DFT results

Crystal, Symmetry, System, Theory, Remark, Result
C6H4N2O4, P21/c, at 4.5 GPa, rVV10, -, hole mass (harmonic mean over directions) 1.989 m_e
hexagonal rubidium strontium antimonide RbSrSb, P6_3/mmc, -, SCAN+rVV10, -, hole mass (harmonic mean over directions) 0.182 m_e
wurtzite-stannite copper zinc germanium sulfide, Pmn2_1, under uniaxial strain of -0.8% in the [010] direction, r²SCAN, -, "hole mass (harmonic mean over directions) 0.520 m_e; energy relative to the unstrained cell 0.388 meV/atom; uniaxial stress, positive in tension -0.778 GPa"
Mg3Pb3Se5Te, P3m1, -, r²SCAN, -, hole mass (harmonic mean over directions) 0.975 m_e
orthorhombic lithium gallium selenide (LiGaSe2), Ibam, -, rev-vdW-DF2, -, hole mass (harmonic mean over directions) 0.568 m_e
CdHgZn2S4, P1, -, GGA-PBEsol, -, hole mass (harmonic mean over directions) 0.262 m_e; energy relative to the I-4 order 12.83 meV/atom
monoclinic C4H8N2O4, C2/m, shear strain of +3.6% between the [100] and [010] directions, r2SCAN+D3(BJ), doubtful, hole mass (harmonic mean over directions) 5.544 m_e
orthorhombic C8H4Cr2O8P2, Cmce, -, r2SCAN+rVV10, doubtful, hole mass (harmonic mean over directions) 5.276 m_e
rhombohedral copper niobium vanadium oxide Cu2NbVO6, R3, -, rev-vdW-DF2, doubtful, hole mass (harmonic mean over directions) 3.159 m_e
tetragonal rubidium potassium copper carbide RbKCu2C4, P-4m2, -, r²SCAN, doubtful, hole mass (harmonic mean over directions) 1.104 m_e
tetragonal CsNa2SbSe4, I-42m, under uniaxial strain of +1.6% in the [100] direction, r²SCAN, -, "hole mass (harmonic mean over directions) 1.681 m_e; energy relative to the unstrained cell 0.680 meV/atom; uniaxial stress, positive in tension 0.459 GPa"
cubic MgZrCoIn intermetallic, F-43m, -, r2SCAN+rVV10, -, hole mass (harmonic mean over directions) 1.031 m_e